- Si (Fd-3m), under a constant hydrostatic pressure of 4 GPa, in tension along [111], other stresses relaxed, stress and strain counted from the hydrostatic state: GGA-PBEsol (remark: not checked against measurements) tensile σ_ideal (first true-stress peak) 24.4 GPa, nominal tensile strain at the stress maximum 20 %
- gas-phase dissociation TaF4(OSiMe3)⁺ (rearranged) → TaF4 + OSiMe3⁺ (rearranged): ωB97M-V//ωB97X-D3(BJ) (remark: not checked against measurements) fragmentation energy at 0 K 1.77 eV
- amorphous Si3N4 with surface densities of 4.3 NH2 and 4.3 NH per nm², reaction N-H* + WF6 → N-WF5* + HF at a full inhibitor layer of acetic acid (bound by AcOH + NH2* → C2H3O2* + NH3; 4.3 per nm²), 1.16 nm² supercell, gas pressure 10 Pa: transition-state theory on optB88-vdW//r²SCAN+rVV10 (remark: not checked against measurements; its edge-sharing tetrahedra may be unusually reactive; one patch of a glass that a learned potential made; the slab has a lower form; with estimated vibrations) Arrhenius activation energy for reaction from the adsorbed state (400 °C) 1.18 eV, log10[k(400 °C)/s⁻¹] for the adsorbed precursor state reacting 2.6, log10 of the rate constant of the reverse reaction in s⁻¹ at 400 °C 2.4, Arrhenius-form activation energy for release of the gaseous product from the surface at 400 °C 0.40 eV, common logarithm of k_des in s⁻¹ for the volatile product at 400 °C 12.3, log10 of the reaction probability per impingement at T = 400 °C -9.8
- *Al(N(CH3)2)2I → *Al(N(CH3)2)I + *N(CH3)2 over γ-TiAl(110) (Al-terminated): rev-vdW-DF2 (remark: this method puts whole depositions too far uphill) energy of reaction with all species adsorbed separately 0.04 eV
- BN (F-43m), C on N's site, charge -1, no free-carrier scattering: HSE06 (partly with r²SCAN force constants) + T-matrix and Boltzmann transport (remark: the same calculation in r2SCAN missed its lab check on dopants that give free carriers; the defect's scattering is probably a little low) κph (T = 300 K, n_def = 1 × 10¹⁷ cm⁻³) 905 W/(m K), κL at 300 K with 1 × 10¹⁸ defects/cm³ 905 W/(m K), lattice thermal conductivity at 300 K for a defect concentration of 1 × 10¹⁹ cm⁻³ 903 W/(m K), phonon thermal conductivity at 300 K and a defect density of 1 × 10²⁰ cm⁻³ 888 W/(m K), κL at 300 K with 1 × 10²¹ defects/cm³ 782 W/(m K)
- a-SiO2 with a surface OH coverage of 4.1 per nm², reaction C2H2N3* + H* → triazole at a full inhibitor layer of 1,2,4-triazole (bound by triazole + OH* → C2H2N3* + H2O; 3.4 per nm²), 1.45 nm² periodic slab model: optB88-vdW//r²SCAN+rVV10 (remark: r2SCAN+rVV10 missed its lab check on layers' densities and losses; a lower path may exist; one patch of a glass that a learned potential made; the products lie above the transition state; the slab has a lower form) Ea 0.98 eV
- wurtzite GaN with Gd on 8.33% of the cation sites, (0001) film at +2% biaxial strain, one quasi-random Ga44Gd4N48 cell, single domain: r²SCAN (remark: not checked against measurements) second-order elastic constant C11 288 GPa, second-order elastic constant C12 105 GPa, second-order elastic constant C13 95 GPa, second-order elastic constant C33 304 GPa, second-order elastic constant C44 90 GPa
- dissociation of Rh(acac)3* into Rh(acac)2* and acac* on Rh(111) with 7.6 preadsorbed H atoms per nm², 1.57 nm² cell, acac: acetylacetonate: r²SCAN+rVV10//rev-vdW-DF2 (remark: the same calculation in rev-vdW-DF2 missed its lab check on clean surfaces' barriers; the energy of spin polarization is rev-vdW-DF2's; no saddle, and the path may rise further; the slab's lower magnetic state isn't used) E_max(proposed path) − E(adsorbed reactant) 1.47 eV
- gas-phase protonolysis TS for SiH2Cl2 + H2O2 → SiH2ClOOH + HCl, via the spin-singlet route: ωB97X-D3(BJ) breaking Si–Cl bond length 2.55 Å, Mayer bond order of the scissile silicon–chlorine bond 0.52, breaking H–O bond length 1.12 Å, Mayer bond order of the scissile hydrogen–oxygen bond 0.57, interatomic distance R(Si-O) of the incipient bond 1.81 Å, forming-bond Si-O Mayer BO 0.81
- bare RuAl (110) substrate, Ru atom (bonded to 7 C, and to 2 Al and 2 Ru of the surface) of intact adsorbed Ru(EtCp)2, 1.00 nm⁻² coverage: r²SCAN+rVV10 (remark: partly dissociated, with a bond stretched by over 18%; at best metastable, as a reacted form is lower) d_min(Ru–C) 2.12 Å, Ru-C bond length (max) 2.37 Å, shortest Ru(adsorbate)–Al(surface) bond length 2.61 Å, distance from Ru to the farthest surface Al atom bonded to it 2.71 Å, shortest bond length Ru-Ru (to the surface) 2.89 Å, longest bond length Ru-Ru (to the surface) 3.04 Å
- gas-phase dissociative electron attachment e⁻ + CoCl2(SMe2) → CoCl(SMe2)⁻ (as loosely held pieces) + Cl: PBE0-D3(BJ)//ωB97X-D3(BJ) (remark: not checked against measurements; a ground state's spin is unsure) thermodynamic threshold (T = 0 K) 3.05 eV
- C dangling bond (backed by three C, a C on a Si site of the top layer) with P in place of the C near the interface of SiO2 on the polar faces of 4H-SiC (model 4), 1.1 Å deep in 4H-SiC, interface 1, Si-face (0001) 4H-SiC/SiO2: TASK (remark: one site in one model; the same calculation in HSE06 missed its lab check) position of the +1/0 charge transition level relative to the valence-band maximum of 4H-SiC 0.37 eV
- anion dissociation (SeHF⁻ → SeH⁻ + F, gas phase): ωB97M-V//ωB97X-D3(BJ) (remark: not checked against measurements) fragmentation energy at 0 K 2.31 eV
- second transition state for Si–O bond breaking in aqueous SiO2 etching by H2O with the aid of H2SO4 (cluster model Si(OSiH3)F2-OSiH3), 3 further explicit waters, etchant at 1 mol/L, its parts already together, associative path; at this point: 2 H transfers: ωB97M-V/SMD//B3LYP-D4 Wiberg bond index of the Si–O bond to the leaving group 0.50, IAO partial charge of the central Si 1.97 e, IAO partial charge of the leaving oxygen atom -0.95 e
- amorphous oxide with a metal composition of In:Ga:Zn = 10:1:1, In atom (bonded to 6 O; 3.82 Å from the defect) at an O vacancy (charge 0; the missing O was bonded to 4 In; nearest metals In at 1.9 Å, In at 2.1 Å, In at 2.3 Å, In at 2.3 Å and In at 3.4 Å): r²SCAN (remark: such values missed their lab check, which had only other elements; a learned potential made the glass; the sign means little, as η is near 1) ¹¹⁵In nuclear quadrupole coupling constant (C_Q) -202 MHz, quadrupolar asymmetry parameter ηQ 0.94
- CCHCHCHC* → CHCHC* + CHC* on Si-terminated NiSi2(111): harmonic transition-state theory on rev-vdW-DF2 (remark: this method missed its lab check on barriers; the surface itself rearranges; a lower minimum than the products' lies just after the saddle) log10(k_rev/s⁻¹) at 300 °C, per site at unit coverages 5.8